DFT results

vdW-DF-cx run on MgCoO2 [P3m1] (remark: not the ground state) finished: maximum site-projected spin moment = 2.525 μB
DFT (PBEsol) run on AgMn4O8 [R-3m], +2.4% uniaxial strain along [11-20], other dimensions held finished: maximum site-projected spin moment = 2.635 μB, energy difference ΔE with respect to the unstrained lattice = 4.998 meV atom⁻¹, uniaxial stress (+ tensile, − compressive) = 5.884 GPa
DFT (PBE) run on elpasolite CrF6KRb2 finished: maximum site-projected spin moment = 2.736 μB
WC run on CeTe3, 2D slab finished: maximum site-projected spin moment = 0.667 μB